Calculated properties

trigonal PdTe3 (P-3m1)
functional: r²SCAN+rVV10
compression modulus: 52 GPa

Rb2Ti3InBi4 (R-3m)
functional: r²SCAN+rVV10
compression modulus: 30 GPa